* GaIn₂P₃ (Imm2), -1.6% uniaxial strain along [010]: PBE effective mass of electrons 0.08 mₑ
* Cd₆Se₅Te (Cm), -0.8% biaxial strain in the (100) plane: LDA (remark: doubtful: the gap is so narrow that the bands may be inverted) effective mass of electrons 0.04 mₑ
* GaBi₂SbTe₆, 2D form: PBEsol (remark: doubtful) effective mass of electrons 0.14 mₑ
* monoclinic GaInO₃, at 2.5 GPa: PBE effective mass of electrons 0.21 mₑ
* VTa₃O₁₀ (Amm2), on the lattice of Ta3NbO10: r2SCAN (remark: doubtful) effective mass of electrons 2.22 mₑ
* arsenic pentoxide (Fdd2): LDA effective mass of electrons 0.65 mₑ
* BiNbLi₂O₆ (R3): optB88-vdW effective mass of electrons 0.62 mₑ
* SnTi₂PbO₆ (P4/mmm): PBEsol (remark: doubtful) effective mass of electrons 0.65 mₑ
* GeSc4Te7 (P-3m1): vdW-DF effective mass of electrons 0.91 mₑ
* MgTiS3 (Cm): r2SCAN+rVV10 (remark: doubtful: the gap is so narrow that the bands may be inverted) effective mass of electrons 0.59 mₑ
* LiAgCl2 (Pmn21): PBEsol effective mass of electrons 0.41 mₑ
* strontium carbide-II (C2/c), -1% uniaxial strain along [001]: PBE effective mass of electrons 0.52 mₑ
* Ge₂Y₂Te₅ (P3̄m1): GLLB-SC effective mass of electrons 0.41 mₑ
* silver chromite (C2/m), -3% biaxial strain in the (100) plane, other dimensions held: PBEsol (remark: doubtful) effective mass of electrons 0.70 mₑ
* SnZrPb₂O₆ (P4mm): r2SCAN effective mass of electrons 0.38 mₑ
* Ga₃PAsSb (Imm2): PBEsol (remark: doubtful: the gap is so narrow that the bands may be inverted) effective mass of electrons 0.03 mₑ
* GaAlIn₂O₆ (Cm), +0.75% biaxial strain in the (001) plane: PBE effective mass of electrons 0.25 mₑ
* GaAl2P2As (Imm2): PBE (remark: doubtful) effective mass of electrons 0.35 mₑ
* Ti₂CaSrO₆ (Cmcm): PBE (remark: doubtful) effective mass of electrons 0.69 mₑ
* Al₂GaInO₆ (R3), -1.2% biaxial strain in the (0001) plane: PBE effective mass of electrons 0.32 mₑ
* sodium metathioborate (P2₁/c), +2.25% biaxial strain in the (001) plane: PBEsol (remark: doubtful) effective mass of electrons 1.06 mₑ
* YLuAl2O6 (P-3m1), -1% biaxial strain in the (10-10) plane: PBEsol effective mass of electrons 0.38 mₑ
* AlAgKF₅ (Pmmm), +1.12% shear strain between [001] and [100]: PBE effective mass of electrons 0.65 mₑ
* Sn₃Cd₃Cu₂O₈ (C2): LDA effective mass of electrons 0.51 mₑ